Calculated properties

Q: What does HSE give for cinnabar-type HgSe (P3121)?
A: The computed direct band gap is 1.49 eV.
Experiment gives HgSe (F-43m) a band gap of 0.0 eV (zero-gap material).

Q: What does HSE give for (NO)(AsF6) (I213)?
A: The computed direct band gap is 5.10 eV.

Q: What does r²SCAN give for orthorhombic Ni2FeS3 (No. 20)?
A: The computed direct band gap is 0.46 eV.

Task: estimate the HSE result for orthorhombic CaPt3O6 (No. 65).
Answer: computed direct band gap 1.11 eV